Calculated properties

At the r2SCAN level, the (100) surface plane of Ca$_3$Zr$_2$O$_7$ [No. 36] shows an ionization energy of 4.9 eV.

At the r2SCAN level, a (11-1)-oriented surface of Na4CuTeO6 [C2/c] shows an ionization energy of 4.0 eV.